Simulation summary

Formula  Symmetry  Case  Method  Remark  Substitutional energy [eV]
SiC  P3m1  N substituting for C (site 4 of 5), 1 in 20  GGA-PBE  doubtful: it includes the strain energy of another functional's geometry  0.0
CuSnO2  P4mm  In substituting for Cu, 1 in 8  MACE-MPA-0 (machine-learned potential)  doubtful: it includes the strain energy of another functional's geometry  -1.7
tsumoite (bismuth monotelluride)  -  Cl_Te (site 3 of 3), 1 out of 18  r²SCAN  doubtful: it includes the strain energy of another functional's geometry  -0.2
delta-hafnium mononitride  -  O_N, 1 out of 16  RPBE  doubtful: it includes the strain energy of another functional's geometry  -1.0
ordered ZnSe0.4Te0.6  Cm, No. 8  Al_Zn (site 1 of 5), 1 out of 15  PET-MAD-S 1.6 (machine-learned potential)  -  0.2
ordered In0.5Ga0.5Se  P-6m2, No. 187  Al_Ga, 1 out of 8  MACE-MPA-0+D3(BJ) (machine-learned potential)  -  -0.2
ordered Mg0.8Zn0.2O  Immm, No. 71  In_Zn, 1 out of 5  GGA-PBEsol  -  2.3
sphalerite zinc(II) selenide  -  Li_Zn, 1 out of 16  LDA  doubtful: it includes the strain energy of another functional's geometry  -0.3